{"compound": "gas-phase ion-pair dissociation e⁻ + SeBr3 → SeBr2⁺ + Br⁻ + e⁻", "method": "ωB97M-V//ωB97X-D3(BJ)", "remark": "not checked against measurements", "thermochemical threshold energy at 0 K [eV]": 6.27}
{"compound": "amorphous In-Zn mixed oxide with a molar In-to-Zn ratio of 1:2", "system": "Zn atom (bonded to 4 O; 2.54 Å from the defect) at an O vacancy (charge 0; the missing O was bonded to 1 In and 3 Zn; nearest metals In at 1.9 Å, Zn at 2.0 Å, Zn at 2.5 Å, Zn at 2.6 Å and Zn at 3.3 Å)", "method": "LAK on r2SCAN geometries", "remark": "such values missed their lab check; a learned potential made the glass; the structure isn't a minimum in HSE06; includes a lasting rearrangement of the glass", "quadrupole coupling C_Q of ⁶⁷Zn [MHz]": 35.3}
{"compound": "W(CH2)(CH3)(ads) → W(CH3)(ads) + CH2(ads) on W(110)", "method": "harmonic transition-state theory on RPBE//rev-vdW-DF2", "log10 of the forward rate constant in s⁻¹ (200 °C)": 10.6, "log10 of the forward rate constant in s⁻¹ (300 °C)": 11.3, "log10 of the forward rate constant in s⁻¹ (400 °C)": 11.8, "log10 of the backward rate constant in s⁻¹ (300 °C, per site at unit coverages)": 7.6}
{"compound": "amorphous indium gallium zinc oxide with an atomic ratio of In:Ga:Zn = 1:2:1", "system": "Ga atom (neighbours O at 1.82, 1.87 and 1.89 Å; H at 1.58 Å; nearest metal Zn at 2.86 Å; 1.58 Å from the defect) at an O vacancy holding one H (charge 0; as H on metal; the missing O was bonded to 2 Ga and 1 Zn; nearest metals Ga at 1.6 Å, Zn at 2.1 Å, Ga at 2.3 Å, Ga at 3.1 Å and Zn at 3.1 Å)", "method": "r2SCAN", "remark": "not checked against measurements; a learned potential made the glass; this method's Ga and In couplings were 30 to 70% too small in two measured radicals; the isotropic part lacks core polarization; this form is never the stable one in HSE06", "isotropic ⁶⁹Ga hyperfine coupling [MHz]": 53.2, "principal ⁶⁹Ga hyperfine value (smallest in size) [MHz]": 46.9, "principal ⁶⁹Ga hyperfine value (middle in size) [MHz]": 47.3, "principal ⁶⁹Ga hyperfine value (largest in size) [MHz]": 65.4}
{"compound": "(10-10) face of AlN whose topmost Al atoms each carry one NH2 and whose topmost N atoms each carry one H", "system": "band of the scissor of NH2 bonded to Al and Hf (one mode per cell) at the reacting site after the step N-H* + Hf(NMe2)4 → N-Hf(NMe2)3* + HNMe2, 0.9 nm² cell", "method": "PBEsol", "remark": "the product may have lower forms", "harmonic wavenumber [cm-1]": 1517}
{"compound": "β-Ga2O3 (C2/m) with Cl on 1.11% of the O sites (6.3×10²⁰ cm⁻³)", "system": "periodic array of neutral dopants, site beside 3 Ga (1 of them tetrahedral), at the undoped r2SCAN lattice, no spin-orbit coupling", "method": "r2SCAN", "remark": "the same calculation in HSE06 missed its lab check", "Fermi level above the valence band edge [eV]": 3.801, "rise of the absorption edge [eV]": 0.844, "optical effective mass of the electrons [m_e]": 0.390, "unscreened plasma energy [eV]": 1.50}
{"compound": "an isolated pair of neutral F and Re atoms", "system": "lowest electronic state found, relative to the separate atoms", "method": "scalar-relativistic PBE0", "remark": "not checked against measurements", "interaction energy (0.5 Å apart) [eV]": 983.8, "interaction energy (0.6 Å apart) [eV]": 531.6, "interaction energy (0.7 Å apart) [eV]": 292.8}
{"compound": "β-Ga2O3", "space_group": "C2/m", "system": "Co on Ga's site, charge +1, spin 1/2, on the Ga site with 6 O at a mean 2.00 Å, about Cs symmetry, nucleus: Ga with 4 O at 1.83 to 1.91 Å, 3.4 Å from the atom with the most spin, mean of 2 alike", "method": "HSE06", "remark": "the isotropic part lacks core polarization", "principal ⁶⁹Ga hyperfine value (smallest in size) [MHz]": 6.78, "principal ⁶⁹Ga hyperfine value (middle in size) [MHz]": 6.81, "principal ⁶⁹Ga hyperfine value (largest in size) [MHz]": 8.64}
{"compound": "stepped 4H-SiC(0001) surface with bilayer steps, H-terminated except at the reaction site", "system": "reaction NH2* → NH* + H* (decomposition of an adsorbed fragment; the group's H moves to a surface C atom that is two bonds from its site) at two neighbouring atoms of a step's edge (C-NH2 and bare C), 2.62 nm² cell", "method": "transition-state theory on HSE06-D3(BJ)//r2SCAN+rVV10", "remark": "r2SCAN+rVV10 missed its lab check on barriers; the reference surface relaxed to a lower form", "log10 of the rate constant of crossing the barrier in s⁻¹ (1100 °C)": 8.6, "log10 of the rate constant of crossing the barrier in s⁻¹ (1350 °C)": 9.3, "log10 of the rate constant of crossing the barrier in s⁻¹ (1600 °C)": 9.8}
{"compound": "Al3Hf", "space_group": "I4/mmm", "system": "Al_{i}, D022 structure", "method": "RPBE", "remark": "the same calculation in r2SCAN missed its lab check on diffusion in compounds", "migration barrier (in the basal plane) [eV]": 1.04, "activation energy of diffusion, formation plus migration (in the basal plane, stoichiometric crystal at 300 °C) [eV]": 2.02, "migration barrier (along c) [eV]": 1.27, "activation energy of diffusion, formation plus migration (along c, stoichiometric crystal at 300 °C) [eV]": 2.25}
{"compound": "amorphous InGaZnO4 of low density (4.75 g/cm³)", "system": "Ga atom (bonded to 4 O; 3.25 Å from the defect) at an O vacancy holding one H (charge -1; as H on metal; the missing O was bonded to 2 In and 1 Ga; nearest metals Ga at 1.7 Å, In at 1.9 Å, Ga at 3.3 Å, Zn at 3.6 Å and In at 3.7 Å)", "method": "r2SCAN", "remark": "not checked against measurements; a learned potential made the glass; it may ionize in a larger cell; metals trap two of the electrons, and in HSE06 such forms are almost never as stable as charge +1; without the cell's charged background, about 0.2 eV higher per unit of positive charge; with the core hole its sign may differ", "initial-state Ga 1s binding-energy shift (relative to its element's mean in the defect-free film) [eV]": -0.13, "initial-state Ga 1s binding-energy shift (relative to the same atom without the defect) [eV]": 0.00}
{"compound": "gaseous ZrF4(NCMe)", "system": "name: (acetonitrile)tetrafluorozirconium", "method": "ωB97M-V//ωB97X-D3(BJ)", "F 2p share of the orbital emptied by vertical ionization [%]": 55, "N 2p share of the orbital emptied by vertical ionization [%]": 22, "C 2p share of the orbital emptied by vertical ionization [%]": 18, "root-mean-square radius of the orbital emptied by vertical ionization [Å]": 2.5}